Relaxed structures from a DFT study of Ca on Hf's site next to Si on Hf's site in HfO2 (P21/c)

They can include metastable forms and reference structures, such as a clean host or a free molecule. Learned potentials proposed many of the starting structures, and made any amorphous part.

A periodic cell (CaHf46O96Si, charge -2), relaxed in HSE06:
144
Lattice="-4.2463 10.3485 -5.2284 4.2463 10.3485 5.2284 11.134 -5.1742 -5.2284" pbc="T T T"
Hf 7.789 7.541 -8.911
O 6.139 6.488 -8.051
O 6.581 3.809 -7.817
O 6.686 9.094 -7.729
O 3.386 6.879 -7.061
O 8.585 6.978 -7.115
O 8.516 1.785 -6.959
Hf 5.142 7.929 -6.758
Hf -0.001 7.985 -6.756
Hf 5.102 2.806 -6.748
Ca 7.406 5.309 -6.357
Hf 7.344 0.21 -6.318
Hf 2.21 5.392 -6.312
Hf 2.244 10.572 -6.335
Hf 7.36 10.564 -6.325
O 9.022 -0.912 -6.035
O 3.905 4.291 -6.024
O -1.217 9.428 -5.987
O 3.939 9.463 -6.034
O 9.07 9.476 -6.012
O 9.412 4.393 -5.547
O 10.869 -3.863 -5.394
O 5.768 1.289 -5.351
O 0.662 11.679 -5.384
O 10.848 1.295 -5.323
O 0.631 6.509 -5.345
O 5.658 6.571 -5.261
O 5.782 11.679 -5.33
O 10.911 11.703 -5.315
O 6.164 3.755 -5.074
O 1.127 9.022 -5.13
O 6.261 9.043 -5.117
O 2.982 11.248 -4.464
O -2.161 11.252 -4.473
O 8.095 0.91 -4.438
O 2.93 6.035 -4.425
O 8.098 11.241 -4.431
O 8.02 6.044 -4.274
Hf 4.691 4.975 -4.158
Hf 4.671 10.127 -4.156
Hf 9.807 -0.225 -4.128
Hf -0.455 10.142 -4.144
Hf 9.799 10.111 -4.137
Hf 9.796 15.304 -4.129
Si 9.26 5.043 -4.021
Hf 11.986 7.476 -3.791
Hf 6.895 2.38 -3.704
Hf 12.032 2.398 -3.705
Hf 1.768 7.545 -3.701
Hf 6.829 7.558 -3.701
Hf 1.776 12.722 -3.709
Hf 6.895 12.707 -3.684
Hf 12.031 12.758 -3.645
O -1.622 13.855 -3.472
O 8.586 -1.695 -3.418
O 3.477 3.475 -3.407
O 3.492 8.629 -3.427
O 8.582 8.633 -3.406
O 3.482 13.834 -3.394
O 8.535 13.845 -3.39
O 8.628 3.682 -3.296
O -1.713 8.79 -3.224
O 10.306 5.988 -3.055
O 5.352 1.281 -2.756
O 0.223 11.614 -2.801
O 5.333 16.795 -2.761
O 10.439 1.225 -2.72
O 0.197 6.444 -2.705
O 5.303 6.418 -2.691
O 10.492 11.53 -2.712
O 5.319 11.597 -2.721
O 0.676 9.107 -2.559
O 5.803 -1.235 -2.504
O 0.63 3.905 -2.485
O 5.806 3.921 -2.487
O 10.894 8.971 -2.498
O 5.798 9.091 -2.503
O 0.708 14.292 -2.508
O 5.783 14.268 -2.471
O 11.08 3.681 -2.326
O 7.68 1.717 -1.857
O 12.65 6.832 -1.888
O 2.545 12.047 -1.853
O 12.851 1.634 -1.831
O 2.533 1.691 -1.835
O 2.514 6.892 -1.819
O 7.592 6.911 -1.779
O 7.647 12.027 -1.818
O 2.541 17.224 -1.814
Hf -0.951 2.77 -1.551
Hf -0.888 13.167 -1.573
Hf 4.225 2.82 -1.533
Hf 9.405 2.806 -1.49
Hf 4.226 7.971 -1.524
Hf 9.286 7.997 -1.515
Hf 4.215 13.155 -1.518
Hf -0.824 8.044 -1.413
Hf 1.322 0.215 -1.087
Hf 11.577 5.284 -1.133
Hf 1.314 5.393 -1.074
Hf 6.454 5.385 -1.072
Hf 1.338 10.54 -1.081
Hf 6.435 10.567 -1.082
Hf 1.328 15.751 -1.06
O 3.046 4.313 -0.824
O 8.154 4.275 -0.753
O 13.314 4.27 -0.782
O 3.158 9.536 -0.841
O 8.162 9.466 -0.783
O 3.038 14.648 -0.773
O -0.06 11.82 -0.253
O 10.013 6.485 -0.225
O 4.889 6.517 -0.098
O 4.911 11.695 -0.111
O 0.63 8.837 -0.037
O 0.21 3.835 0.103
O 5.354 3.85 0.112
O 5.406 9.013 0.124
O 10.474 9.012 0.118
O 5.351 14.201 0.137
O 0.259 14.268 0.148
O 0.266 19.382 0.114
O 10.459 3.843 0.162
O 2.077 6.049 0.777
O 12.303 6.031 0.759
O 7.207 6.063 0.804
O 2.13 11.213 0.786
O 7.213 11.236 0.791
O 2.111 16.45 0.828
Hf 3.795 4.982 1.082
Hf 8.909 4.959 1.096
Hf 3.811 10.118 1.081
Hf 8.931 10.143 1.093
Hf 3.777 15.302 1.11
Hf 11.168 7.53 1.493
Hf 6.028 7.55 1.543
Hf 6.023 12.726 1.53
O 2.662 8.624 1.826
O 7.738 8.654 1.828
O 2.572 13.779 1.79
O 4.467 6.435 2.516
O 4.445 11.6 2.489
O 4.955 9.088 2.734
Hf 3.37 7.961 3.71

A periodic cell (CaHf46O96Si, charge -2), relaxed in DD-r2SCAN (22% exact exchange):
144
Lattice="-4.2408 10.328 -5.2028 4.2408 10.328 5.2028 11.0645 -5.164 -5.2028" pbc="T T T"
Hf 7.721 7.528 -8.867
O 6.078 6.472 -8.005
O 6.526 3.805 -7.781
O 6.633 9.079 -7.696
O 8.501 6.987 -7.057
O 3.333 6.883 -7.01
O 8.438 1.798 -6.907
Hf 5.058 2.796 -6.713
Hf 5.095 7.91 -6.724
Hf -0.021 7.963 -6.723
Hf 7.284 0.206 -6.287
Ca 7.349 5.295 -6.325
Hf 2.177 5.377 -6.28
Hf 2.21 10.547 -6.303
Hf 7.3 10.538 -6.292
O 8.971 -0.892 -6.021
O 3.879 4.299 -6.01
O -1.219 9.426 -5.973
O 3.911 9.46 -6.018
O 9.021 9.479 -5.999
O 9.357 4.401 -5.526
O 10.793 -3.854 -5.36
O 5.716 1.287 -5.319
O 10.773 1.294 -5.292
O 0.604 6.496 -5.312
O 0.632 11.656 -5.35
O 5.728 11.656 -5.298
O 10.832 11.68 -5.282
O 5.609 6.558 -5.234
O 6.123 3.744 -5.052
O 1.11 9 -5.108
O 6.217 9.022 -5.096
O 8.03 0.891 -4.401
O 2.889 6.005 -4.387
O -2.178 11.212 -4.433
O 2.937 11.206 -4.424
O 8.026 11.195 -4.388
O 7.945 6.006 -4.228
Hf 9.746 -0.222 -4.106
Hf 4.656 4.966 -4.137
Hf -0.465 10.125 -4.122
Hf 4.634 10.109 -4.132
Hf 9.738 10.095 -4.117
Hf 9.733 15.276 -4.107
Si 9.2 5.03 -3.998
Hf 11.911 7.467 -3.768
Hf 6.849 2.377 -3.684
Hf 11.961 2.391 -3.685
Hf 1.745 7.531 -3.681
Hf 6.781 7.545 -3.684
Hf 1.752 12.699 -3.688
Hf 6.843 12.684 -3.664
Hf 11.956 12.736 -3.627
O -1.61 13.801 -3.472
O 8.542 -1.708 -3.417
O 3.46 3.448 -3.406
O 3.474 8.594 -3.423
O 8.545 8.589 -3.41
O 3.467 13.785 -3.393
O 8.494 13.797 -3.392
O 8.586 3.656 -3.293
O -1.709 8.76 -3.218
O 10.23 5.98 -3.024
O 0.203 11.588 -2.777
O 10.371 1.222 -2.699
O 5.309 1.275 -2.736
O 0.178 6.43 -2.686
O 5.26 6.403 -2.674
O 10.421 11.51 -2.694
O 5.274 11.571 -2.701
O 5.289 16.758 -2.741
O 5.771 -1.233 -2.497
O 0.624 3.898 -2.477
O 5.774 3.914 -2.478
O 10.837 8.962 -2.49
O 0.668 9.09 -2.546
O 5.765 9.074 -2.495
O 5.751 14.24 -2.464
O 0.701 14.264 -2.498
O 11.019 3.68 -2.323
O 12.567 6.837 -1.861
O 12.767 1.649 -1.801
O 2.499 1.705 -1.808
O 7.623 1.728 -1.83
O 2.481 6.894 -1.793
O 7.532 6.917 -1.752
O 2.509 12.04 -1.824
O 7.586 12.022 -1.791
O 2.507 17.208 -1.789
Hf -0.89 13.137 -1.561
Hf -0.953 2.76 -1.541
Hf 4.2 2.81 -1.524
Hf 9.353 2.797 -1.482
Hf 4.198 7.953 -1.514
Hf 9.238 7.973 -1.511
Hf 4.188 13.124 -1.508
Hf -0.829 8.024 -1.404
Hf 1.308 0.212 -1.08
Hf 11.511 5.272 -1.129
Hf 1.301 5.376 -1.069
Hf 6.415 5.371 -1.068
Hf 1.319 10.516 -1.071
Hf 6.397 10.541 -1.077
Hf 1.314 15.716 -1.056
O 3.145 9.533 -0.851
O 3.04 4.322 -0.836
O 8.122 4.285 -0.765
O 13.256 4.281 -0.796
O 8.133 9.463 -0.799
O 3.032 14.637 -0.785
O 9.953 6.473 -0.214
O -0.075 11.796 -0.239
O 4.855 6.504 -0.092
O 4.878 11.672 -0.104
O 0.626 8.815 -0.034
O 0.213 3.823 0.099
O 5.331 3.838 0.108
O 5.38 8.991 0.118
O 10.428 8.991 0.111
O 0.262 14.237 0.143
O 5.329 14.17 0.132
O 0.266 19.339 0.11
O 10.412 3.833 0.156
O 2.053 6.013 0.792
O 7.156 6.029 0.818
O 12.229 6.003 0.772
O 2.104 11.171 0.802
O 7.164 11.192 0.806
O 2.089 16.401 0.84
Hf 3.779 4.972 1.079
Hf 8.867 4.951 1.091
Hf 3.793 10.1 1.077
Hf 8.889 10.125 1.087
Hf 3.761 15.275 1.105
Hf 5.998 7.537 1.534
Hf 11.111 7.518 1.487
Hf 5.993 12.703 1.523
O 2.667 8.583 1.801
O 7.716 8.616 1.801
O 2.573 13.736 1.767
O 4.444 6.419 2.509
O 4.421 11.575 2.483
O 4.943 9.072 2.717
Hf 3.363 7.943 3.694

A periodic cell (CaHf46O96Si, charge -2), relaxed in r2SCAN:
144
Lattice="-4.2421 10.3633 -5.2226 4.2421 10.3633 5.2226 11.0983 -5.1817 -5.2226" pbc="T T T"
Hf 7.752 7.549 -8.903
O 6.101 6.493 -8.036
O 6.557 3.818 -7.808
O 6.665 9.11 -7.723
O 8.533 7.01 -7.083
O 3.354 6.907 -7.035
O 8.47 1.803 -6.932
Hf 5.081 2.81 -6.737
Hf 5.12 7.942 -6.748
Hf -0.009 7.996 -6.746
Hf 7.31 0.211 -6.313
Ca 7.369 5.32 -6.35
Hf 2.19 5.401 -6.306
Hf 2.224 10.588 -6.328
Hf 7.326 10.58 -6.318
O 9 -0.894 -6.047
O 3.897 4.315 -6.036
O -1.212 9.461 -6
O 3.928 9.492 -6.043
O 9.049 9.511 -6.024
O 9.381 4.415 -5.557
O 10.823 -3.866 -5.382
O 0.639 11.697 -5.372
O 5.734 1.293 -5.341
O 10.803 1.301 -5.314
O 0.61 6.519 -5.334
O 5.626 6.58 -5.257
O 5.747 11.696 -5.321
O 10.863 11.721 -5.304
O 6.149 3.758 -5.069
O 1.124 9.03 -5.123
O 6.244 9.051 -5.114
O 8.057 0.894 -4.415
O 2.904 6.025 -4.401
O -2.176 11.248 -4.446
O 2.952 11.243 -4.438
O 8.054 11.232 -4.403
O 7.971 6.03 -4.248
Hf 9.777 -0.228 -4.12
Hf 4.675 4.979 -4.149
Hf 4.653 10.139 -4.147
Hf 9.769 10.123 -4.13
Hf -0.458 10.154 -4.137
Hf 9.764 15.324 -4.121
Si 9.229 5.043 -4.016
Hf 11.944 7.488 -3.782
Hf 6.869 2.379 -3.7
Hf 11.991 2.397 -3.701
Hf 1.753 7.552 -3.697
Hf 6.799 7.567 -3.699
Hf 1.76 12.737 -3.704
Hf 6.864 12.722 -3.68
Hf 11.987 12.774 -3.643
O -1.609 13.847 -3.489
O 8.566 -1.714 -3.433
O 3.472 3.46 -3.421
O 3.486 8.624 -3.438
O 8.568 8.618 -3.424
O 3.479 13.832 -3.409
O 8.517 13.843 -3.408
O 8.611 3.663 -3.309
O -1.707 8.785 -3.236
O 10.266 5.998 -3.037
O 0.205 11.625 -2.789
O 5.302 16.815 -2.753
O 10.396 1.225 -2.712
O 5.322 1.28 -2.749
O 5.273 6.425 -2.686
O 0.18 6.45 -2.698
O 10.445 11.547 -2.706
O 5.286 11.609 -2.714
O 0.677 9.12 -2.552
O 5.791 -1.235 -2.504
O 0.633 3.912 -2.483
O 5.795 3.929 -2.486
O 10.87 8.993 -2.497
O 5.787 9.106 -2.502
O 0.71 14.313 -2.506
O 5.772 14.29 -2.471
O 11.052 3.691 -2.33
O 12.603 6.86 -1.866
O 2.509 1.712 -1.811
O 7.644 1.734 -1.835
O 12.801 1.655 -1.805
O 2.491 6.919 -1.796
O 7.555 6.939 -1.757
O 2.519 12.082 -1.828
O 7.607 12.064 -1.795
O 2.517 17.267 -1.792
Hf -0.889 13.187 -1.566
Hf -0.951 2.775 -1.545
Hf 4.213 2.825 -1.528
Hf 9.378 2.812 -1.485
Hf 4.212 7.985 -1.518
Hf 9.262 8.008 -1.514
Hf 4.201 13.174 -1.512
Hf -0.828 8.055 -1.409
Hf 1.311 0.217 -1.087
Hf 11.537 5.294 -1.136
Hf 1.304 5.4 -1.074
Hf 6.43 5.394 -1.073
Hf 1.321 10.556 -1.078
Hf 6.41 10.583 -1.082
Hf 1.317 15.774 -1.061
O 3.15 9.564 -0.855
O 3.047 4.338 -0.841
O 8.141 4.301 -0.771
O 13.286 4.297 -0.801
O 8.15 9.497 -0.803
O 3.039 14.687 -0.79
O 9.975 6.496 -0.217
O -0.081 11.834 -0.241
O 4.863 6.528 -0.094
O 4.885 11.713 -0.107
O 0.627 8.851 -0.029
O 0.217 3.836 0.102
O 5.347 3.851 0.111
O 5.395 9.022 0.121
O 10.455 9.023 0.115
O 5.345 14.218 0.135
O 0.266 14.284 0.145
O 0.271 19.405 0.113
O 10.439 3.845 0.159
O 2.058 6.034 0.799
O 7.172 6.05 0.824
O 12.257 6.022 0.777
O 2.108 11.209 0.806
O 7.18 11.23 0.811
O 2.094 16.456 0.846
Hf 3.788 4.985 1.085
Hf 8.888 4.964 1.098
Hf 3.801 10.13 1.083
Hf 8.909 10.155 1.094
Hf 3.769 15.322 1.112
Hf 11.133 7.539 1.49
Hf 6.007 7.558 1.539
Hf 6.003 12.742 1.528
O 2.668 8.613 1.807
O 7.73 8.644 1.806
O 2.576 13.782 1.77
O 4.446 6.44 2.517
O 4.424 11.613 2.49
O 4.953 9.104 2.73
Hf 3.367 7.975 3.71
